A H interstitial in diamond-cubic germanium [Fd-3m, no. 227] (at the measured lattice, charge 0, spin 1/2, about D3d symmetry, nucleus: Ge with 4 Ge at 2.43 to 2.45 Å, 3.71 Å from the atom with the most spin, mean of 6 alike) was studied in r²SCAN on HSE06 geometries (remark: this charge is never the stable one; probably depends on the cell's size; the isotropic part lacks core polarization), where its ⁷³Ge Fermi contact hyperfine interaction equals -12.5 MHz and its ⁷³Ge anisotropic hf coupling A_aniso (A∥ = A_iso + 2A_aniso) equals 0.26 MHz.